First-principles data

According to r²SCAN+rVV10, a surface Ti atom (bonded to 7 Si, and to Ga of the adsorbate; level with the adsorbate-free surface's top heavy atom) beside reacted GaEt3 (split into C4H10Ga (on Si and Ti) and C2H5 (on Si and Ti)) on bare C54-TiSi2(001) (coverage 0.64 per nm²) (remark: the thin slab distorts; the surface is metastable, as it has a lower form; other products may be lower) has a shortest bond length Ti-Si of 2.54 Å, a longest bond length Ti-Si of 2.91 Å and a bond length Ti-Ga (to the adsorbate) of 2.77 Å.